Computed values

CoSi [P213], He bound to the Co vacancy, helium with 7 Si and 6 Co in its coordination shell | PBEsol on rescaled r2SCAN geometries (remark: not checked against measurements) | Eb of interstitial He to the vacancy (no ZPE, Eb > 0 for attraction) 3.70 eV | trapping energy of interstitial helium at the vacancy (positive if trapping is favourable, including r2SCAN zero-point energy) 3.69 eV
Ta2C [P-3m1], sodium diffusion by exchange with a vacancy, on the Ta sublattice, in a pair with one Ta vacancy | r2SCAN (remark: this method missed its lab check) | activation energy for diffusion with a frozen-in vacancy concentration 2.78 eV
amorphous Ga-Zn oxide (Ga:Zn = 5:1), O atom (bonded to 2 Ga and 1 Zn; 3.14 Å from the defect) at interstitial H (charge -1; as a hydroxyl; nearest metals Ga at 2.4 Å, Ga at 2.5 Å, Zn at 2.8 Å, Ga at 2.9 Å and Ga at 3.0 Å) | LAK on r2SCAN geometries (remark: such values missed their lab check; a learned potential made the glass; metals trap two of the electrons; includes a lasting rearrangement of the glass) | oxygen-17 quadrupolar coupling C_Q 5.07 MHz
wurtzite GaN, Ir_Ga, charge 0, spin 1, about Cs symmetry, nucleus: Ir with 4 N at 2.02 to 2.13 Å, part of the defect and with the most spin | PBEsol on HSE06 geometries (remark: transition-metal guests' couplings missed their lab check; much of the isotropic part may be the PAW potential's error; the PAW potential made test molecules' isotropic parts too large; the orbital term is left out, and may be large; the isotropic part lacks core polarization) | Fermi contact hyperfine coupling of ¹⁹³Ir -28.9 MHz
AlF3, primary knock-on aluminum atom, α-AlF3 structure, struck atom bonded to 6 F, 176-atom cell, T = 0 K, recoil along [-0.28 1 -0.72 -0.28] (four-index hexagonal axes), 24° off the nearest bond vector, passing 0.8 Å from the F atom 1.6 Å ahead, one 74 eV recoil run | RPBE on r2SCAN geometries (remark: not checked against measurements) | stored energy of the relaxed damage 12.49 eV
HfZrO4 [Pc], Al_Zr-Y_Zr pair, polar orthorhombic phase, Hf and Zr in alternate (001) planes, charge -1, spin 1/2, about C1 symmetry, nucleus: Zr with 7 O at 2.06 to 2.25 Å, 3.6 Å from the atom with the most spin | PBEsol on HSE06 geometries (remark: this charge is never the stable one) | CQ(⁹¹Zr) -16.1 MHz | site spin magnetisation (Voronoi-cell integration) 0.000 electrons
charge-compensated Ga-doped Hf0.75Zr0.25O2, space group Pbcn (No. 60), 12.5% cation-site doping, 3.12% of O sites vacant, no applied stress, one SQS realization with cell contents Hf21Zr7Ga4O62 | r2SCAN+rVV10 (remark: not checked against measurements) | shortest pseudocubic lattice parameter 4.933 Å | middle pseudocubic lattice parameter 5.162 Å | longest pseudocubic lattice constant 5.598 Å
gaseous Cu(thd)2, name: bis(2,2,6,6-tetramethyl-3,5-heptanedionato)copper | ωB97M-V//ωB97X-D3(BJ) | C 2p contribution to the hole orbital after ionisation without geometry relaxation 58 % | O 2p contribution to the hole orbital after ionisation without geometry relaxation 37 % | r_rms (ionized orbital, vertical ionization) 2.0 Å
gas-phase protolysis Ti(CH3)2Cp2 + HCOOH → Ti(HCOO)(CH3)Cp2 + CH4 | transition-state theory with Eckart tunneling on ωB97M-V//ωB97X-D3(BJ) (remark: this method missed its lab check on rates) | log10 of the high-pressure-limit rate constant (cm³ molecule⁻¹ s⁻¹) at 100 °C -20.7 | log10 of the high-pressure-limit rate constant (cm³ molecule⁻¹ s⁻¹) at 200 °C -19.6 | log10 of the high-pressure-limit rate constant (cm³ molecule⁻¹ s⁻¹) at 300 °C -18.8 | log10 of the high-pressure-limit rate constant (cm³ molecule⁻¹ s⁻¹) at 400 °C -18.2
gas-phase dissociation 1,2,4,5-C6H2F4 → C6HF4 (SMILES Fc1[c]c(F)c(F)cc1F) + H, parent molecule: 1,2,4,5-tetrafluorobenzene | CCSD(T)//ωB97X-D3(BJ) (remark: not checked against measurements) | bond cleavage energy at 0 K 5.05 eV
the reaction Br2* → 2 Br* on Si-terminated tetragonal WSi2(112) | harmonic transition-state theory on RPBE//rev-vdW-DF2 (remark: no saddle, as the path falls straight to the products; a reactant or product has no intact minimum) | log10 kb (s⁻¹ per site, unit coverages) at 300 °C -11.0
adsorbed cyclo[C(CH3)(SiI3)CHCHCHCH] → adsorbed methylcyclopentadienyl + adsorbed SiI3 on HfSi(210), Si-terminated, axes b < c < a | harmonic transition-state theory on r2SCAN+rVV10//rev-vdW-DF2 (remark: the same calculation in rev-vdW-DF2 missed its lab check on barriers; an adsorbate has partly split; it probably has a faster way to split; further bonds break past the saddle) | log10(kf/s⁻¹) at 200 °C 7.4 | log10(kf/s⁻¹) at 300 °C 8.5 | log10(kf/s⁻¹) at 400 °C 9.3 | log10 kb (s⁻¹ per site, unit coverages) at 300 °C -7.4
monoclinic HfO2, Ta_Hf-H_i pair, charge +1, spin 1/2, about C1 symmetry, nucleus: Hf with 7 O at 2.04 to 2.24 Å, 3.53 Å from the atom with the most spin | r2SCAN on HSE06 geometries (remark: this charge is never the stable one) | site spin magnetisation (Voronoi-cell integration) 0.006 electrons
zincblende InP [F-43m], N_P-Si_In pair, charge +1, C3v symmetry, local vibrational mode: the 5th highest of 6, in a phonon gap | r2SCAN | fractional contribution to the mode's kinetic energy from the smaller contributor of 2 indium atoms 2.42 Å from the defect's nitrogen 0.02 | tilt of the defect Si atom's oscillation direction away from ⟨111⟩ 6 deg
gaseous MoHCpCl2 | PBE0-D3(BJ)//ωB97X-D3(BJ) (remark: the singlet is spin-contaminated, so the true gap may be twice this) | relative energy of the singlet (triplet taken as zero) 10.2 kJ mol⁻¹
monoclinic ZrO2 [P21/c], Hf_Zr-O_i pair, charge -1, spin 1/2, about C1 symmetry, nucleus: O with 1 Hf at 2.05 Å and 2 Zr at 2.07 to 2.12 Å, 4.48 Å from the atom with the most spin | DD-PBE0 on HSE06 geometries (remark: this charge is never the stable one) | ¹⁷O isotropic hyperfine coupling constant -5.19 MHz | A_dip(¹⁷O) (A∥ = A_iso + 2A_dip) -3.20 MHz | electric quadrupole interaction constant eQV_zz/h of O-17 -0.83 MHz | site spin magnetisation (Voronoi-cell integration) 0.018 electrons